With r²SCAN+SOC, we obtain for WCuAl<sub>4</sub> (#67) a density of states within about 0.4 eV of the Fermi energy of 0.465 states/eV per atom.

Calculations on V<sub>3</sub>CrO<sub>8</sub> (#12) ((100) in-plane biaxial strain of +1.5%) with DFT-PBE yield a density of states within about 0.4 eV of the Fermi energy of 0.468 states/eV per atom, a spin polarization near the Fermi level of 86.75 %, a max. atomic spin moment m<sub>s</sub> of 2.529 μ_B, a strain energy E<sub>s</sub> of 3.941 meV atom⁻¹ and a half-trace of the in-plane stress tensor (compression negative) of 4.370 GPa.

Calculations on Zr<sub>5</sub>WN<sub>6</sub> (#12) with DFT-r2SCAN yield a density of states within about 0.4 eV of the Fermi energy of 0.357 states/eV per atom.

Calculations on CoFe (Fd-3m) with DFT-PBEsol yield a density of states within about 0.4 eV of the Fermi energy of 1.237 states/eV per atom, a spin polarization near the Fermi level of -45.20 % and a max. atomic spin moment m<sub>s</sub> of 2.484 μ_B. In experiments on Fe0.5Co0.5 (alloy), the ordered moment is 2.9 μB (for Fe, neutron diffraction).